Crystal; Symmetry; System; Method; Result
C₂Co₃Fe₃Pb₂; Pmmm; +1.5% (100) biaxial strain; PBEsol; "longest Fe–X distance (X = first-shell neighbor) 1.969 angstrom; (100) out-of-plane strain -0.979 %"
rutile FeF2; P42/mnm; +2% biaxial strain in the (001) plane, other dimensions held; r2SCAN; longest Fe–X distance (X = first-shell neighbor) 2.144 angstrom
MnFe2Ni3; C2/m; -0.5% biaxial strain in the (100) plane; PBEsol; "longest Fe–X distance (X = first-shell neighbor) 2.527 angstrom; (100) out-of-plane strain 0.469 %"
B₂FeNi; Amm2; -0.5% (001) biaxial strain; PBEsol; "longest Fe–X distance (X = first-shell neighbor) 2.118 angstrom; (001) out-of-plane strain 0.388 %"
FeRu; Cmmm; at p = 8 GPa; PBE; "longest Fe–X distance (X = first-shell neighbor) 3.007 angstrom; ΔV/V -3.537 %"
Co₄Fe₃Mn; Cm; +2.4% (001) biaxial strain; PBEsol; "longest Fe–X distance (X = first-shell neighbor) 2.498 angstrom; (001) out-of-plane strain -1.786 %"
MnFe2PdB2; Cmm2; -; PBEsol; longest Fe–X distance (X = first-shell neighbor) 2.795 angstrom
Fe2PtNi; P2/m; -1.5% biaxial strain in the (001) plane; PBE; "longest Fe–X distance (X = first-shell neighbor) 2.633 angstrom; (001) out-of-plane strain 0.907 %"